First-principles data

the gas-phase dissociation YMeCl2⁺ → YCl2⁺ + CH3 was studied in ωB97M-V//ωB97X-D3(BJ) (remark: not checked against measurements), where its dissociation energy at 0 K equals 0.89 eV.
Within r2SCAN-D4//PBE0-D3(BJ), the gas-phase reaction Al(iPr)Cl2 → AlCl2 + iPr (remark: not checked against measurements) is found to have a bond-breaking enthalpy at 298 K of 273.1 kJ/mol.
Within r2SCAN ΔSCF on r2SCAN+rVV10 geometries, an In atom (bonded to 3 C, and to F of the surface) of intact adsorbed InMe3 on amorphous Al2O3 with 7.2 F per nm² (coverage 0.90 per nm²) (remark: its lab check passed, but had no case like this; one small patch, and a learned potential made the glass; the surface is metastable, as it has a lower form; its calibration, in a metal, may not carry over; at best metastable, as a reacted form is lower; a bond of the surface opens) is found to have an In 3d5/2 core ionization energy (relative to the vacuum level of the surface with no adsorbate, calibrated using one experimental peak) of 452.10 eV.
Within a collision-limit estimate on ωB97M-V//PBE0-D3(BJ), the gas-phase reaction Mn(mmp)2 → Mn(mmp) + mmp (mmp: 1-methoxy-2-methyl-2-propoxo) (remark: not checked against measurements) is found to have a maximum possible log10 k∞ at 200 °C, k∞ in s⁻¹ of -26.6, a maximum possible log10 k∞ at 300 °C, k∞ in s⁻¹ of -18.3 and a maximum possible log10 k∞ at 400 °C, k∞ in s⁻¹ of -12.4.
Lanthanum replacing zirconium in ZrHfO4 (space group Pc) (polar orthorhombic polymorph, (001) planes occupied alternately by hafnium and zirconium, defect with net charge +2, electron spin 3/2 and symmetry close to C1) was studied in PBEsol on HSE06 geometries (remark: a lower, rearranged state exists; the ground state is unsure; the defect's images may have set the spin's place), where its sum of Hf atomic spin populations equals -0.03 electrons, its sum of La atomic spin populations equals 0.05 electrons, its sum of O atomic spin populations equals 3.02 electrons and its sum of Zr atomic spin populations equals -0.04 electrons.
An N atom (in C3H8HfN; bonded to 2 C and Hf) of the adsorbed product of the step O-H* + (O)2Hf(NEtMe)2* → (O)3Hf(NEtMe)* + HNEtMe (earlier: Hf(NEtMe)4 binds at O-H and loses NEtMe as HNEtMe, then the grafted group loses NEtMe as HNEtMe to another O-H) on hydroxylated monoclinic HfO2(-111), with 2.3 terminal OH and 2.3 bridging OH per nm² (coverage 0.76 per nm²) was studied in PBEsol ΔSCF on r2SCAN+rVV10 geometries (remark: not checked against measurements; the product may have lower forms), where its N 1s BE shift with respect to N attached to 2 C and one Hf in gas-phase tetrakis(ethylmethylamino)hafnium equals 0.01 eV.
An O atom (in C13H17HfO4; bonded to 2 O) of the adsorbed product of the step O-Hf(MeCp)2(OMe)* + O3 → O-Hf(MeCp)(OMe)(MeCpO3)* (earlier: Hf(MeCp)2Me(OMe) binds at O-H and loses Me as CH4) on SiO2(101) (α-cristobalite, single SiOH: 4.9 nm⁻²) (at a coverage of 0.61/nm²) was studied in r2SCAN+rVV10 (remark: the product may have lower forms), where its shortest O-O bond distance equals 1.44 Å, its length of the longest oxygen–oxygen bond equals 1.45 Å and its Δz above the uppermost heavy atom of the adsorbate-free surface equals 2.1 Å.
Within r2SCAN+rVV10, free-standing GeO2 in the rutile structure (P42/mnm, (100) slab, thickness = 4 cation layers) (adsorbate-free) (remark: not checked against measurements) is found to have a magnitude of the in-plane cation–anion polar displacement at the film center of 0.098 Å and a magnitude of the out-of-plane cation–anion polar displacement at the film center of 0.000 Å.